Simulation summary

Mn3FeP4 (Pm)
functional: DFT-PBEsol
magnetic moment per atom: 0.56 μB/atom

CoZnGe4 (I4/mcm)
functional: DFT-PBE
a: 6.140 Å
unit-cell edge length c: 10.38 Å

SiSb2 (Pa-3)
functional: DFT (LDA)
computed energy gap: 0.00 eV

TiTaMo4 (P2/m), -0.75% biaxial strain parallel to (001)
functional: DFT-r2SCAN
longest Ti–X distance (X = first-shell neighbor): 3.148 Å
strain component in the direction normal to (001): 0.802 %

AuAg3Sn4 (P2/m)
functional: PET-OMAD-S (machine-learned potential)
E_f: -0.05 eV atom⁻¹

Co5Ge2Si3 (C2/m)
functional: DFT-r2SCAN
remark: doubtful: it relaxed to a cell whose proportions differ from the given one's by over 8%
mean atomic volume: 11.2 Å³ per atom

In2AlN3 (Immm)
functional: DFT-PBEsol
computed energy gap: 0.90 eV

NaCu3HfSe4 (P-43m)
functional: MACE-MPA-0 (machine-learned potential)
remark: without LO-TO splitting
highest-frequency Γ mode without LO–TO splitting: 275 1/cm